Computed values

* lone Pt adatom at a square-microfaceted A step on Hf(0001): transition-state theory on RPBE with PBEsol's prefactor (remark: the same calculation in r2SCAN+rVV10 missed its lab check on barriers; the slab's magnetism may be an artefact) jump rate per path over the step edge to the lower terrace at 25 °C 1.3e-07 s⁻¹, jump rate per path over the step edge to the lower terrace at 100 °C 0.00096 s⁻¹, jump rate per path over the step edge to the lower terrace at 250 °C 24 s⁻¹, jump rate per path over the step edge to the lower terrace at 400 °C 6700 s⁻¹
* cubic Si (silicon) in Fd3̄m, interstitial Ti at the perfect 60° dislocation, Burgers vector 1/2⟨110⟩, line along ⟨110⟩, glide plane (111), core structure: glide set, with a 5/7 ring and its core atoms paired along the line, one defect per 15.4 Å of line: r²SCAN d_NN(Ti), bulk, q = +1 2.47 Å, Löwdin charge of Ti in the bulk, charge state +1 0.51 e, local magnetic moment of Ti in the bulk host, charge state +1 (Hirshfeld partitioning) 1.41 Bohr magnetons
* wurtzite GaN in P63mc, F on N's site next to Mn on Ga's site, charge -1, spin 5/2, about C1 symmetry, nucleus: Ga with 4 N at 1.91 to 1.96 Å, 3.19 Å from the atom with the most spin: DD-PBE0 on HSE06 geometries (remark: the isotropic part lacks core polarization) ⁶⁹Ga isotropic hyperfine coupling 10.2 MHz, b(⁶⁹Ga) (axial hf term, A∥ = a + 2b) 0.70 MHz
* amorphous In-Ga oxide (In:Ga = 3:1), O atom (bonded to 3 In at 2.05 to 2.10 Å), defect-free, quenched sample 7: r²SCAN (remark: such values missed their lab check; a learned potential made the glass) ¹⁷O NMR quadrupolar coupling parameter C_Q 4.47 MHz, EFG tensor asymmetry 0.17